{"compound": "non-crystalline Ga₂O₃", "system": "O atom (bonded to 4 Ga; 3.75 Å from the defect) at an O vacancy (charge 0; the missing O was bonded to 3 Ga; nearest metals Ga at 1.6 Å, Ga at 1.7 Å, Ga at 1.8 Å, Ga at 3.2 Å and Ga at 3.4 Å)", "method": "HSE06 on r²SCAN geometries", "remark": "such values missed their lab check; a learned potential made the glass", "¹⁷O quadrupolar coupling constant C_Q [MHz]": 2.50}